Calculated properties

- atomic Cl/Ru(0001), clean surface, coverage 0.99 per nm²: rev-vdW-DF2 length of the shortest adsorbate-to-surface Cl-Ru bond 2.47 Å